First-principles data

Task: estimate the HSE06 result for the (0001) surface of rhombohedral AlF₃ (terminated by a half layer of F over Al, from the bulk band edges).
Answer: ionization potential 14.36 eV

Task: estimate the r2SCAN result for the (Zr_Hf–V_O) defect complex in o-HfO₂ (No. 29).
Answer: (+/2+) CTL above the VBM 2.89 eV, (0/+) CTL above the VBM 3.07 eV, (−/0) CTL above the VBM 4.37 eV and (2−/−) CTL above the VBM 4.61 eV

Task: estimate the r2SCAN result for the (101) surface of orthorhombic Sr₂LiNH₂ (No. 62) (terminated by SrH over H, from the bulk band edges).
Answer: ionization potential 2.76 eV

Q: What does r2SCAN with HSE06 band edges give for Mg on Y's site in Sr6Y2Al4O15 (C2)?
A: The (−/0) CTL above the VBM is 1.31 eV and the (−/0) CTL below the CBM is 4.41 eV.